Compound  Symmetry  System  Theory  Remark  Result
alpha-aluminium oxide  -  As<sub>O</sub>, charge 0, spin 1/2, about C2 symmetry, nucleus: O with 4 Al at 1.80 to 2.17 Å, 2.82 Å from the atom with the most spin, mean of 2 alike  r2SCAN on HSE06 geometries  -  e²qQ/h for ¹⁷O 2.19 MHz; Voronoi atomic spin population ρ 0.012 electrons
dissociation of adsorbed CH<sub>3</sub>N into adsorbed CH<sub>3</sub> and N on the Al/Sc-terminated Al<sub>3</sub>Sc(111) surface  -  -  harmonic transition-state theory on optB88-vdW//rev-vdW-DF2  the same calculation in rev-vdW-DF2 missed its lab check on barriers  log10 of the rate constant of the forward reaction in s⁻¹ at 200 °C -4.2; log10 of the rate constant of the forward reaction in s⁻¹ at 300 °C -0.9; log10 of the rate constant of the forward reaction in s⁻¹ at 400 °C 1.4; log10 k<sub>b</sub> (s⁻¹ per site, unit coverages) at 300 °C -0.7
the gas-phase reaction ZnMe2(NMe3) → ZnMe2 + NMe3  -  -  a collision-limit estimate on ωB97M(2)//PBE0-D3(BJ)  not checked against measurements; at the collision or kT/h limit  log10 of the upper limit to the high-pressure-limit rate constant (s⁻¹) at 300 °C 13.1
diffusion of the Co self-interstitial along the coincidence interface of B20 CoSi(001) with Ti-terminated TiN(111)  -  matched at 6:15 surface cells, rotated by 0°, TiN strained by 1.5% and -2.4%  r2SCAN  this method missed its lab check; an idealized interface; the defect's lowest form includes an antisite, and might come apart; the host has moments that may be an artifact; not relaxed in its magnetic state; the interface was relaxed in a higher electronic state  E<sub>seg</sub> relative to the same defect in bulk CoSi (negative = bound) -3.17 eV
hydroxylated wz-ZnO(0001) (5.6 μ-OH nm⁻²)  -  Cl atom (in AlCl2; bonded to Al, and to Zn of the surface) of the adsorbed product of the step O-H* + AlCl3 → O-AlCl2* + HCl, coverage 0.92 per nm²  PBEsol ΔSCF on r2SCAN+rVV10 geometries  not checked against measurements; the slab has an unscreened polarization field; the product may have lower forms  Cl 2p3/2 binding energy minus that of Cl bonded to Al in gaseous AlCl<sub>3</sub> -3.80 eV
a-InGaZnO<sub>4</sub> (low density, 4.75 g/cc)  -  Zn atom (neighbours O at 1.92, 1.92, 1.99 and 2.08 Å; nearest metal Ga at 3.04 Å; 3.24 Å from the defect) at interstitial H (charge 0; as H on metal; nearest metals Zn at 1.6 Å, In at 2.1 Å, Zn at 3.2 Å, In at 3.5 Å and Ga at 3.6 Å)  LAK on r2SCAN geometries  a learned potential made the glass; the structure isn't a minimum in HSE06; the isotropic part lacks core polarization; this form is never the stable one in HSE06  a<sub>iso</sub>(⁶⁷Zn) -8.5 MHz; smallest-magnitude principal value of the ⁶⁷Zn hyperfine tensor -6.5 MHz; ⁶⁷Zn hyperfine coupling A<sub>yy</sub> (intermediate-magnitude principal value) -7.7 MHz; largest-magnitude principal component of the zinc-67 hyperfine interaction -11.4 MHz
otherwise H-covered diamond(001)-2×1  -  reaction C2H4(g) → C2H4* (addition to dangling bonds; one C atom bonds to the bare site) at a bare C atom, a neighbouring C bears H, 1.01 nm² cell  r2SCAN+rVV10  this method missed its lab check on barriers  energy barrier measured from the adsorbed state 0.10 eV; transition-state energy relative to the separated reactants -0.09 eV; activation energy for the back reaction 1.06 eV; energetic span δE, max(E<sub>j</sub> − E<sub>i</sub>) with state j after state i 0.10 eV
amorphous In-Ga-Zn oxide (In:Ga:Zn = 2:1:3)  -  O atom (bonded to 1 In and 3 Zn; 3.98 Å from the defect) at an O vacancy holding two H (charge 0; as two H on metals; the missing O was bonded to 1 In and 2 Zn; nearest metals Zn at 2.2 Å, In at 2.2 Å, Zn at 2.4 Å, In at 2.9 Å and Zn at 3.2 Å)  LAK on r2SCAN geometries  such values missed their lab check; a learned potential made the glass  C_Q(¹⁷O) 4.16 MHz
amorphous MoO<sub>3</sub> with an OH density of 4.1 nm⁻², as a model of native Mo oxide  -  full inhibitor layer of butylphosphonic acid (bound by BuPO3H2 + OH* → PC4H10O3* + H2O), 1.46 nm² cell, 3.4 molecules per nm²  r2SCAN+rVV10  one patch of a glass that a learned potential made; sensitive to the site; some protons have moved  average O-Mo bond length to the surface 2.04 Å; average P-Mo bond length to the surface 2.72 Å; mean q<sub>B</sub> of the largest adsorbed fragment of each molecule -0.40 e; difference in cell dipole moment, inhibited minus uninhibited surface (positive if its positive end points outward) 0.84 e Å
the gas-phase dissociative ionization e⁻ + MoHF2 → MoF2⁺ + H + 2 e⁻  -  -  r2SCAN-D4//ωB97X-D3(BJ)  not checked against measurements  thermodynamic energy threshold E<sub>thr</sub> at 0 K 11.54 eV
an isolated pair of neutral H and Li atoms  -  lowest electronic state found, spin-unrestricted  scalar-relativistic r2SCAN  spin-contaminated, so the true ground state's may differ  N<sub>α</sub> − N<sub>β</sub> at R = 0.125 Å 0.00; N<sub>α</sub> − N<sub>β</sub> at R = 0.15 Å 0.00; N<sub>α</sub> − N<sub>β</sub> at R = 0.2 Å 0.00; N<sub>α</sub> − N<sub>β</sub> at R = 0.25 Å 0.00; N<sub>α</sub> − N<sub>β</sub> at R = 0.3 Å 0.00; N<sub>α</sub> − N<sub>β</sub> at R = 0.35 Å 0.00
BaZnSi  P63/mmc  r2SCAN structure  LAK + Boltzmann transport with a constant mean free path  not checked against measurements  transverse orbital magnetoresistance ratio averaged over three axes for field times mean free path of 100 T nm 1.6 %; transverse orbital magnetoresistance ratio averaged over three axes for field times mean free path of 1000 T nm 73 %; longitudinal orbital MR (three-axis average, field × mean free path = 100 T nm) 0.13 %; longitudinal orbital MR (three-axis average, field × mean free path = 1000 T nm) 3.5 %
a-InGaZnO (In:Ga:Zn = 2:1:1)  -  O atom (bonded to 2 In and 1 Zn; 3.44 Å from the defect) at an O vacancy holding one H (charge -1; as H on metal; the missing O was bonded to 3 In and 1 Zn; nearest metals Ga at 1.6 Å, In at 1.7 Å, In at 2.4 Å, Zn at 3.0 Å and In at 3.6 Å)  r2SCAN  such values missed their lab check; a learned potential made the glass; metals trap two of the electrons, and in HSE06 such forms are almost never as stable as charge +1  C_Q(¹⁷O) 4.10 MHz; EFG asymmetry parameter η 0.70
reaction AsH<sub>2</sub>(NH<sub>2</sub>)(g) + e⁻ → AsH(NH<sub>2</sub>)⁻(g) + H(g)  -  -  CCSD(T)//ωB97X-D3(BJ)  not checked against measurements  thermodynamic energy threshold E<sub>thr</sub> at 0 K 2.09 eV
interstitial H in a non-crystalline In-Ga-Zn mixed oxide (In:Ga:Zn = 2:1:2 by moles of metal)  -  mean over sites  HSE06 (relaxed in HSE06)  a learned potential made the glass; probably too shallow; leaves out levels buried in the valence band, so may be too shallow  Kohn-Sham eigenvalue of the occupied H state minus E<sub>CBM</sub> (q = -1) -1.86 eV
gas-phase reaction [V(NH2)4]2 → 2 V(NH2)4  -  -  a collision-limit estimate on r2SCAN-D4//PBE0-D3(BJ)  not checked against measurements; a ground state's spin is unsure; at the collision or kT/h limit  log10 of the upper limit to the high-pressure-limit rate constant (s⁻¹) at 300 °C 13.1; log10 of the upper limit to the high-pressure-limit rate constant (s⁻¹) at 400 °C 13.1
non-crystalline Si<sub>3</sub>N<sub>4</sub> with 4.3 surface NH<sub>2</sub> and 4.3 surface NH per square nanometer  -  reaction N-H* + SiH2(NEt2)2 → N-SiH(NEt2)2* + H2 (SiH2(NEt2)2 = bis(diethylamino)silane), 2.33 nm² cell  rev-vdW-DF2//r2SCAN+rVV10  not checked against measurements; its edge-sharing tetrahedra may be unusually reactive; one patch of a glass that a learned potential made; the slab has a lower form  reaction energy from the separated reactants to the adsorbed products -0.80 eV; overall reaction energy, separated reactants to separated products -0.72 eV; overall reaction energy, separated reactants to separated products (annealed surface) -1.25 eV; desorption energy of the gaseous by-product 0.09 eV
HfZrO4  P-1  interstitial P, an ordered alloy  G0W0@r2SCAN + r2SCAN relaxation energies  a lower state may be missing; an unsure finite-size correction; the host's gap may be too narrow; not converged with the cell's size; not checked against measurements  (5+/3+) transition level above the valence band 1.83 eV
CH<sub>2</sub>C(C)O + O → CHC(C)O + OH reaction with all species adsorbed on Rh(211)  -  -  rev-vdW-DF2  this method missed its lab check  activation energy E<sub>a</sub> (reference: reactants adsorbed separately) 1.74 eV
amorphous In-Ga-Zn oxide (In:Ga:Zn = 1:1:4)  -  O atom (bonded to 1 Ga and 3 Zn at 1.82 to 2.44 Å), defect-free, quenched sample 2  r2SCAN  such values missed their lab check; a learned potential made the glass  C_Q(¹⁷O) 2.21 MHz; EFG asymmetry parameter η 0.69
layered hexagonal phase of AlN with a scandium cation fraction of 16.7%, constrained to stay flat  -  clamped to the wurtzite phase's (0001) plane at +2% biaxial strain, one quasi-random Al40Sc8N48 cell  r2SCAN  the same calculation in HSE06 missed its lab check  computed VBM–CBM gap (counting any defect levels) 2.41 eV
a-InGaZnO (In:Ga:Zn = 2:2:1)  -  O atom (bonded to 3 In and 1 Zn at 2.02 to 2.35 Å), defect-free, quenched sample 6  r2SCAN with semicore states  such values missed their lab check; a learned potential made the glass  C_Q(¹⁷O) -1.89 MHz
m-HfO<sub>2</sub> (-111) slab in vacuum (P21/c, 4 cation layers)  -  bare  HSE06 on r2SCAN+rVV10 geometries  not checked against measurements; the k-mesh can miss a band edge  electron affinity measured from the bulk E<sub>C</sub> to the mean of the two surface vacuum levels 2.32 eV
O-covered Mo(110) (0.50 ML, threefold sites, 2×1)  -  C atom (bonded to H and 2 C; C-C 1.37 to 1.44 Å; one of 2 alike) of intact adsorbed MgCp2, coverage 0.89 per nm²  r2SCAN ΔSCF on r2SCAN+rVV10 geometries  not checked against measurements; partly dissociated, with a bond stretched by over 18%  core-level C 1s binding-energy shift (relative to C bonded to H, 2 C and Mg in gaseous MgCp2, after adding the adsorbate-free surface's work function) -0.88 eV; initial-state part of the C 1s shift (relative to C bonded to H, 2 C and Mg in gaseous MgCp2, after adding the adsorbate-free surface's work function) 1.28 eV; final-state (screening) part of the C 1s shift (relative to C bonded to H, 2 C and Mg in gaseous MgCp2, after adding the adsorbate-free surface's work function) -2.16 eV
low quartz (silicon(IV) oxide)  -  Ir<sub>i</sub>, net spin 1 μB at charge +2 and 2 μB at charge +1, in a metastable form at charge +1  DD-r2SCAN  -  generalized coordinate change ΔQ, charge states +2/+1 5.88 amu^½ Å; max. atomic displacement, +2/+1 0.52 Å
bare Ru(0001) slab  -  reaction [C2H5O]* + Ru(dmbd)(CO)3 → [C2H5O]Ru(dmbd)(CO)2* + CO (Ru(dmbd)(CO)3 = tricarbonyl(2,3-dimethylbutadiene)ruthenium) at a full inhibitor layer of ethanol (bound by EtOH → C2H5O* + ½ H2; 5.7 per nm²), less one molecule per cell,, 1.57 nm² cell  r2SCAN+rVV10  not checked against measurements; the top may be a constrained point on the way into the layer  transition-state energy relative to the separated reactants 0.57 eV
dissociative attachment process e + GeH<sub>2</sub>(OH)<sub>2</sub> → H⁻ + GeH(OH)<sub>2</sub> in the gas phase  -  -  B2GP-PLYP-D3(BJ)//ωB97X-D3(BJ)  not checked against measurements  thermodynamic energy threshold E<sub>thr</sub> at 0 K 2.94 eV
indium monophosphide  -  P<sub>i</sub>, charge -1, atom: P with 1 P at 2.18 Å and 2 In at 2.46 to 2.50 Å, part of the defect  PBEsol ΔSCF on r2SCAN geometries  such values missed their lab check, which had only other elements; one k-point can split like atoms by about 0.3 eV  P 2p core-level shift (CLS) referenced to the ideal bulk crystal -0.98 eV
near-interfacial H_i defect in a heterostructure of HfO<sub>2</sub>/SiO<sub>2</sub> on Si<sub>0.75</sub>Ge<sub>0.25</sub>(001) epitaxially strained to Si  -  6.6 Å into the Si0.75Ge0.25 from interface 4, the lower (001) face of Si0.75Ge0.25 against SiO2, bonded to 2 Si at charge +1, bonded to 1 Si at charge -1  HSE06  one site in one model  total spin magnetic moment (q = 0) 1 μ_B; shortest bond length of the H atom, to Si, charge state 0 1.623 Å; q<sub>IAO</sub>(H), charge state 0 -0.11 e; max. Hirshfeld spin per atom (Si, q = 0) 0.22 μ_B
4H-carborundum  -  Er<sub>Si</sub>, 4H polytype, quasi-cubic (k) Si site, charge -1, no free-carrier scattering, 1e20 defects/cm³, averaged over directions  r2SCAN + T-matrix and Boltzmann transport  this method missed its lab check on dopants that give free carriers; the defect's scattering is probably a little low  lattice thermal conductivity κ<sub>L</sub> at 200 K 177 W m-1 K-1; lattice thermal conductivity κ<sub>L</sub> at 400 K 108 W m-1 K-1; lattice thermal conductivity κ<sub>L</sub> at 600 K 80.1 W m-1 K-1
H atom transfer from adsorbed SiH<sub>2</sub>OH to the Si-terminated (112) surface of tetragonal WSi<sub>2</sub>, leaving SiHOH*  -  -  RPBE//rev-vdW-DF2  not checked against measurements  reaction energy at infinite separation of the adsorbed species -0.41 eV
reaction Cu(dmap)2(g) → Cu(s) + 3 C(s) + CO2(g) + N2(g) + 6 CH4(g)  -  dmap: 1-dimethylamino-2-propoxide  rev-vdW-DF2  this method missed its lab check, putting depositions too far uphill  reaction energy without zero-point or thermal corrections -3.91 eV; free energy change of the reaction at 200 °C, 1 bar of each gas -9.41 eV; free energy change of the reaction at 300 °C, 1 bar of each gas -10.43 eV; free energy change of the reaction at 400 °C, 1 bar of each gas -11.43 eV